First-principles data

According to SevenNet-0 (machine-learned potential), rhombohedral BaCuZnIn (R3m) has a lowest q = 0 optical phonon frequency ν_opt (minus sign if imaginary) of 48.27 cm-1.
At the GGA-PBEsol level, rhombohedral CdInBiTe (R3m) shows a lowest q = 0 optical phonon frequency ν_opt (minus sign if imaginary) of 24.45 cm-1 and a phonon thermal conductivity along the c-axis at 300 K of 3.846 W m⁻¹ K⁻¹.
At the HSE12s level, Hf2BTe (R-3m) shows a lowest q = 0 optical phonon frequency ν_opt (minus sign if imaginary) of 114.4 cm-1.
According to rVV10, γ-GaSe (R3m) (-1% uniaxial strain along [1-100]) has a lowest q = 0 optical phonon frequency ν_opt (minus sign if imaginary) of 54.52 cm-1.
According to GGA-PBEsol, full-Heusler TiRu₂Ge has a lowest q = 0 optical phonon frequency ν_opt (minus sign if imaginary) of 209.5 cm-1.
According to r²SCAN, wurtzite BeO (P63mc) has a lowest q = 0 optical phonon frequency ν_opt (minus sign if imaginary) of 338.3 cm-1, an average lattice thermal conductivity at 300 K of 353.4 W m⁻¹ K⁻¹, a κL perpendicular to c at 300 K of 355.7 W m⁻¹ K⁻¹, a phonon thermal conductivity along the c-axis at 300 K of 348.9 W m⁻¹ K⁻¹ and a Tr(κL)/3 at 300 K with zero isotopic mass variance of 361.7 W m⁻¹ K⁻¹. Experimentally, it has a thermal conductivity of 260 W/(m K) (wurtzite), a thermal conductivity of 370 W/(m K) (bromellite, in the basal plane) and a thermal conductivity of 270 W/(m K) (ceramic, 323 K, 99.5% BeO).
At the r²SCAN level, tetragonal Zr₂Sn (I4/mcm) shows a lowest q = 0 optical phonon frequency ν_opt (minus sign if imaginary) of 70.34 cm-1.
According to MACE-MPA-0 (machine-learned potential), tetragonal CaCdCu (P4/nmm) has a lowest q = 0 optical phonon frequency ν_opt (minus sign if imaginary) of 75.84 cm-1.